Computed values

* tetragonal CaMnO$_{2}$ [P4/mmm], spins 90° spiral: GGA-PBEsol D(E) averaged from about 0.4 eV below to about 0.4 eV above E$_{F}$ 0.266 states/eV per atom, largest local spin magnetic moment μ$_{spin}$ 3.000 Bohr magnetons, ΔE vs. the calculation with initially parallel spins -19.54 meV per Mn atom
* cubic FeIr$_{3}$ [Pm$\bar{3}$m], +0.75% uniaxial strain along [110]: r²SCAN D(E) averaged from about 0.4 eV below to about 0.4 eV above E$_{F}$ 0.907 states/eV per atom, largest local spin magnetic moment μ$_{spin}$ 3.104 Bohr magnetons
* monoclinic Ti$_{2}$ZrMoSe$_{8}$ [C2/m], +1.5% biaxial strain in the (100) plane: r2SCAN+rVV10 D(E) averaged from about 0.4 eV below to about 0.4 eV above E$_{F}$ 0.311 states/eV per atom, spin polarisation near the Fermi level 58.57 %, largest local spin magnetic moment μ$_{spin}$ 1.657 Bohr magnetons, strain energy 4.020 meV/atom, ⟨σ$_{∥}$⟩ (tension positive) 1.759 GPa
* tetragonal MgScTi$_{4}$Ni$_{6}$ [I4/mmm], -2.4% uniaxial strain along [110], other dimensions held: r²SCAN D(E) averaged from about 0.4 eV below to about 0.4 eV above E$_{F}$ 0.927 states/eV per atom, strain energy 5.606 meV/atom, uniaxial stress (+ tensile, − compressive) -4.829 GPa
* orthorhombic PbCdSn$_{2}$Se$_{4}$ [Fmmm]: GGA-PBEsol D(E) averaged from about 0.4 eV below to about 0.4 eV above E$_{F}$ 0.107 states/eV per atom
* orthorhombic V$_{6}$MnCo [Amm2]: HISS D(E) averaged from about 0.4 eV below to about 0.4 eV above E$_{F}$ 0.684 states/eV per atom
* trigonal NbPt$_{4}$S$_{6}$Se$_{4}$ [P3m1], +1.6% uniaxial strain along [11-20]: GGA-PBEsol D(E) averaged from about 0.4 eV below to about 0.4 eV above E$_{F}$ 0.239 states/eV per atom
* MnNi5 [Imm2], on the lattice of MnPd5: HSE D(E) averaged from about 0.4 eV below to about 0.4 eV above E$_{F}$ 0.302 states/eV per atom, spin polarisation near the Fermi level -7.05 %, largest local spin magnetic moment μ$_{spin}$ 4.639 Bohr magnetons
* tetragonal La$_{3}$Cu$_{2}$O$_{7}$ [I4/mmm], on the lattice of La3Pd2O7: HSE D(E) averaged from about 0.4 eV below to about 0.4 eV above E$_{F}$ 0.164 states/eV per atom
* orthorhombic Ag$_{3}$GeS$_{4}$ [Pmn2$_{1}$], +2% uniaxial strain along [001], other dimensions held: GGA-PBEsol D(E) averaged from about 0.4 eV below to about 0.4 eV above E$_{F}$ 0.564 states/eV per atom, strain energy 2.903 meV/atom, uniaxial stress (+ tensile, − compressive) 2.233 GPa
* orthorhombic CoAlSi [Pnma]: optPBE-vdW D(E) averaged from about 0.4 eV below to about 0.4 eV above E$_{F}$ 0.462 states/eV per atom
* Cu4AlInS6 [Cm], +1% uniaxial strain along [001]: rev-vdW-DF2 D(E) averaged from about 0.4 eV below to about 0.4 eV above E$_{F}$ 0.526 states/eV per atom
* Sn2MnTe4 [C2/m], spins parallel: optB86b-vdW D(E) averaged from about 0.4 eV below to about 0.4 eV above E$_{F}$ 0.475 states/eV per atom, spin polarisation near the Fermi level 15.93 %, largest local spin magnetic moment μ$_{spin}$ 3.599 Bohr magnetons
* TiNb3Pd12 [P-3m1]: GGA-PBEsol D(E) averaged from about 0.4 eV below to about 0.4 eV above E$_{F}$ 0.869 states/eV per atom
* rhombohedral Ta$_{8}$Co$_{3}$NiAl$_{12}$ [R$\bar{3}$m], at 5 GPa: r²SCAN D(E) averaged from about 0.4 eV below to about 0.4 eV above E$_{F}$ 0.681 states/eV per atom
* orthorhombic Y$_{2}$ScZn$_{6}$Al$_{6}$ [Fmmm], +2.4% uniaxial strain along [001], other dimensions held: DFT-LDA D(E) averaged from about 0.4 eV below to about 0.4 eV above E$_{F}$ 0.299 states/eV per atom
* orthorhombic Ti$_{6}$Nb$_{3}$FeRu$_{2}$ [Cmmm], -1.5% uniaxial strain along [100]: r²SCAN D(E) averaged from about 0.4 eV below to about 0.4 eV above E$_{F}$ 0.793 states/eV per atom, strain energy 0.928 meV/atom, uniaxial stress (+ tensile, − compressive) -1.377 GPa
* hexagonal NaLaNiCuAs$_{2}$ [P$\bar{6}$m2]: HSE D(E) averaged from about 0.4 eV below to about 0.4 eV above E$_{F}$ 0.285 states/eV per atom
* tetragonal FePb$_{4}$ [P4/mcc]: r²SCAN (remark: doubtful) D(E) averaged from about 0.4 eV below to about 0.4 eV above E$_{F}$ 0.523 states/eV per atom, maximum zone-centre phonon frequency ω$_{max}$ of the modelled cell 163.2 cm^-1
* orthorhombic Co$_{2}$N [Pbcn]: AM05 D(E) averaged from about 0.4 eV below to about 0.4 eV above E$_{F}$ 1.042 states/eV per atom
* orthorhombic WTi$_{2}$IrO$_{8}$ [Cmm2], at 5 GPa: r²SCAN D(E) averaged from about 0.4 eV below to about 0.4 eV above E$_{F}$ 0.214 states/eV per atom
* W2TiVO8 [Cmmm]: r²SCAN (remark: not the ground state) D(E) averaged from about 0.4 eV below to about 0.4 eV above E$_{F}$ 0.282 states/eV per atom, spin polarisation near the Fermi level 36.00 %, largest local spin magnetic moment μ$_{spin}$ 1.624 Bohr magnetons
* triclinic ZnCu$_{2}$Al$_{2}$Te$_{6}$ [P1]: HSE D(E) averaged from about 0.4 eV below to about 0.4 eV above E$_{F}$ 0.369 states/eV per atom
* monoclinic WTa$_{2}$Al$_{8}$ [C2/m]: GGA-PBEsol D(E) averaged from about 0.4 eV below to about 0.4 eV above E$_{F}$ 0.400 states/eV per atom
* tetragonal CoRh$_{6}$Ni [I4/mmm], on the lattice of CoRh6Pt: HISS D(E) averaged from about 0.4 eV below to about 0.4 eV above E$_{F}$ 0.629 states/eV per atom, spin polarisation near the Fermi level -6.06 %, largest local spin magnetic moment μ$_{spin}$ 2.608 Bohr magnetons
* triclinic In$_{2}$SnGeTe$_{4}$ [P$\bar{1}$], P2/m order: TM D(E) averaged from about 0.4 eV below to about 0.4 eV above E$_{F}$ 0.390 states/eV per atom
* rhombohedral Al$_{3}$Se$_{3}$S [R$\bar{3}$m]: GGA-PBEsol D(E) averaged from about 0.4 eV below to about 0.4 eV above E$_{F}$ 0.258 states/eV per atom, G$_{H}$ 19.22 GPa, Hill Young's modulus E$_{H}$ 52.94 GPa, elastic constant C$_{11}$ 100.5 GPa, elastic constant C$_{12}$ 55.55 GPa, elastic constant C$_{13}$ 53.48 GPa
* orthorhombic CoAg$_{2}$Ni$_{6}$Cu$_{6}$ [Fmm2], at 4 GPa: OFR2 D(E) averaged from about 0.4 eV below to about 0.4 eV above E$_{F}$ 0.854 states/eV per atom, spin polarisation near the Fermi level -52.44 %, largest local spin magnetic moment μ$_{spin}$ 1.762 Bohr magnetons
* tetragonal ReNi$_{5}$Al [P4/mmm]: WC D(E) averaged from about 0.4 eV below to about 0.4 eV above E$_{F}$ 0.885 states/eV per atom
* monoclinic HfZr$_{2}$TiN$_{4}$ [C2]: GGA-PBEsol D(E) averaged from about 0.4 eV below to about 0.4 eV above E$_{F}$ 0.351 states/eV per atom
* tetragonal NiAuCu$_{2}$In$_{8}$ [I4/mmm]: AM05 (remark: doubtful) D(E) averaged from about 0.4 eV below to about 0.4 eV above E$_{F}$ 0.393 states/eV per atom
* cubic Mo$_{3}$Al$_{2}$C [P4$_{1}$32], +1.6% uniaxial strain along [111]: revTPSS D(E) averaged from about 0.4 eV below to about 0.4 eV above E$_{F}$ 0.665 states/eV per atom